{"formula": "α-quartz SiO2(10-10) at a vicinal silanol density of 7.6 nm⁻²", "case": "reaction O-H* + SiMe3(NMe2) → O-SiMe3* + HNMe2 (first ligand exchange), 1.31 nm² cell", "xc": "r2SCAN+rVV10", "remark": "this method missed its lab check on barriers; a barrierless path may exist; a higher saddle may lie on the way; a lower path may exist; other bonds change too; the saddle covers only a later part of the step; the saddle covers only part of the step", "energy barrier of the reverse surface reaction, from adsorbed products [eV]": 1.71}
{"formula": "β-Si3N4(0001) with surface group densities of 6.0 nm⁻² for NH2 and 6.0 nm⁻² for NH", "case": "etch step (*N)2(*NH)Ti(NH2) + HF(g) → (*N)2(*NH)TiF + NH3(g) (HF replacing NH2; Ti in place of the reacting Si atom), 1.50 nm² cell", "xc": "r2SCAN+rVV10", "remark": "this method missed its lab check on barriers; a higher saddle may lie on the way; the saddle covers only a later part of the step; the saddle covers only part of the step", "backward activation energy Ea,b (adsorbed products as reference) [eV]": 0.20}
{"formula": "Si0.5Ge0.5(100)-(2×1), with one Cl on each dimer atom", "case": "etch step (*Si)SiCl3 + *Ge-Cl → *Si-*Ge + SiCl4(g), where the two that stay were already bonded before the step (SiCl4 leaving, with a neighbour's Cl; once the site has reacted with 2 Cl2), at the Si that starts bonded to Cl at 2.05, Cl at 2.05, Cl at 2.06 and Si at 2.46 Å, whose 2.46 Å bond breaks, 1.22 nm² cell", "xc": "rev-vdW-DF2//r2SCAN+rVV10", "remark": "r2SCAN+rVV10 missed its lab check on barriers; includes the strain of a crowded layer; may include the relief of strain in an etched pit; one random arrangement of the alloy", "backward activation energy Ea,b (adsorbed products as reference) [eV]": 1.24}
{"formula": "Ge(100)-(2×1), with one Br on each dimer atom", "case": "etch step (*Ge)2(*GeBr)GeBr + Cl(g) → (*Ge)2GeBrCl + *GeBr• (Cl• breaking the Ge-Ge dimer bond), 1.28 nm² cell", "xc": "rev-vdW-DF2//r2SCAN+rVV10", "remark": "r2SCAN+rVV10 missed its lab check on barriers; a barrierless path may exist; semilocal DFT tends to lower or remove radicals' barriers", "reverse activation energy [eV]": -0.02}
{"formula": "Si(110) with a monolayer of F (one on each outermost Si atom)", "case": "etch step (*Si)(*SiF)2SiF + Cl(g) → (*Si)(*SiF)SiClF + *SiF• (Cl• breaking the Si-Si chain bond), 1.25 nm² cell", "xc": "rev-vdW-DF2//r2SCAN+rVV10", "remark": "r2SCAN+rVV10 missed its lab check on barriers; a barrierless path may exist; a lower path may exist; any barrier to the etchant's arrival is left out; other bonds change too; semilocal DFT tends to lower or remove radicals' barriers; the saddle covers only a later part of the step; the saddle covers only part of the step; the saddle may be that of another motion", "reverse activation energy [eV]": 0.86}